Computed values

wurtzite CdS, (0001) plane strained biaxially by +1.5% by HSE06 -> theoretical electronic band gap 2.2 eV; vs measured: unstrained CdS (greenockite, P63mc): band gap 2.4 eV
cubic Ni2SiTi (No. 225) by optB88-vdW -> mean atomic volume 12 Å3/atom
orthorhombic AsIn3PSb (No. 21) by PET-OMat-S (machine-learned potential) -> mean atomic volume 31 Å3/atom
monoclinic CsNO2 (No. 5) by PBEsol -> hole conductivity effective mass (directional harmonic mean) 3.894 m₀, Voigt–Reuss–Hill shear modulus 3.39 GPa, E_VRH 9.41 GPa, Poisson's ratio νH in the Hill approximation 0.389, longitudinal sound speed in the polycrystalline material 2.469 km s⁻¹